First-principles data

Formula; Space group; System; Theory; Remark; Result
Sr₂TiAlO₆; Fm3̄m; neutral O vacancy (VO), 40-atom simulation cell; HSE; -; average DOS within approximately ±0.4 eV of the Fermi level 0.235 states/eV per atom
Sr₂RhCoSi₂; P4̄m2; -; GGA-PBEsol; -; average DOS within approximately ±0.4 eV of the Fermi level 0.551 states/eV per atom
SrAg₂InGa; Imm2; -; HSEsol; -; average DOS within approximately ±0.4 eV of the Fermi level 0.379 states/eV per atom
Pt₃Pd₁₃; Amm2; neutral Pd vacancy (VPd) (site 6 of 7), 32-atom simulation cell; GGA-PBEsol; -; average DOS within approximately ±0.4 eV of the Fermi level 1.606 states/eV per atom
Zr₂NbPt₉; P4/mmm; neutral antisite Nb on the Pt sublattice (NbPt) (site 2 of 4), 24-atom simulation cell; GGA-PBEsol; -; average DOS within approximately ±0.4 eV of the Fermi level 0.579 states/eV per atom
La2PdPtGe2N2; P-4m2; -; TM; -; average DOS within approximately ±0.4 eV of the Fermi level 0.363 states/eV per atom
Co₃In₂O₈; C2/m; neutral Co vacancy (VCo) (site 2 of 2), 26-atom simulation cell; HSE; -; "average DOS within approximately ±0.4 eV of the Fermi level 0.005 states/eV per atom; net spin magnetization integrated over the cell 5 μB; maximum spin magnetic moment on a single atom 0.931 μB"
Y2BiO2; I4/mmm; Hf substituting for Y, 25% Hf; r²SCAN; doubtful: the average over energy may be far from the value at the Fermi level itself, and can even change the other way; average DOS within approximately ±0.4 eV of the Fermi level 0.179 states/eV per atom
Sc₂CoSi₂; P4/mbm; neutral antisite Co on the Si sublattice (CoSi), 30-atom simulation cell; r2SCAN+rVV10; -; "average DOS within approximately ±0.4 eV of the Fermi level 0.595 states/eV per atom; spin polarisation of the electronic states near the Fermi level -7.81 %; net spin magnetization integrated over the cell 6.899 μB; maximum spin magnetic moment on a single atom 1.548 μB"
Sr₃Mg₂Au₄Ga₂; P3̄m1; -; HSE; -; average DOS within approximately ±0.4 eV of the Fermi level 0.430 states/eV per atom
RhSb₃Se₄S₄; C2/m; -; LDA; -; average DOS within approximately ±0.4 eV of the Fermi level 0.397 states/eV per atom
Ni₃GeSe₄; I4̄2m; -; LDA; -; average DOS within approximately ±0.4 eV of the Fermi level 0.774 states/eV per atom
Co₂Ni₂Cu₃; C2/m; -; r²SCAN; -; "average DOS within approximately ±0.4 eV of the Fermi level 0.734 states/eV per atom; spin polarisation of the electronic states near the Fermi level -61.10 %; maximum spin magnetic moment on a single atom 1.929 μB"
YAu₂Ga₂; Cmme; -; r²SCAN; -; average DOS within approximately ±0.4 eV of the Fermi level 0.397 states/eV per atom
Zr5BSn3; P63/mcm; neutral Sn vacancy, 36-atom cell; r²SCAN; -; average DOS within approximately ±0.4 eV of the Fermi level 0.637 states/eV per atom
Lu2Ni2In; P4/mbm; Ga substituting for In, 1 in 6; HSE; -; average DOS within approximately ±0.4 eV of the Fermi level 0.440 states/eV per atom
Bi₅S₈; F4̄3m; neutral Bi interstitial (Biᵢ), 26-atom simulation cell; BEEF-vdW; -; average DOS within approximately ±0.4 eV of the Fermi level 0.110 states/eV per atom
BaRu2O6; P-31m; -; mTASK; doubtful: the average over energy may be far from the value at the Fermi level itself, and can even change the other way; average DOS within approximately ±0.4 eV of the Fermi level 0.533 states/eV per atom
Pt2Te3; R-3m; -; MS-B86bl; -; average DOS within approximately ±0.4 eV of the Fermi level 0.321 states/eV per atom
rock-salt LaS; -; -; r2SCAN+D3(BJ)-ATM; -; average DOS within approximately ±0.4 eV of the Fermi level 0.487 states/eV per atom
Ra₂CaPtO₆; Fm3̄m; -; optB86b-vdW; -; average DOS within approximately ±0.4 eV of the Fermi level 0.653 states/eV per atom
Au₃In₅Sn; P3m1; neutral In vacancy (VIn) (site 4 of 5), 36-atom simulation cell; r²SCAN; -; average DOS within approximately ±0.4 eV of the Fermi level 0.349 states/eV per atom
TaMo₄CN₄; P3m1; -; GGA-PBEsol; -; average DOS within approximately ±0.4 eV of the Fermi level 0.397 states/eV per atom
WTiMo₂Se₈; Cm; -; vdW-DF3-opt1; -; average DOS within approximately ±0.4 eV of the Fermi level 0.370 states/eV per atom